Computed values

TiRh8, (110) film, about 11 Å thick ({100} on the underlying cubic axes), with Ru for the outermost Rh
functional: N12
E_vac − EF: 4.53 eV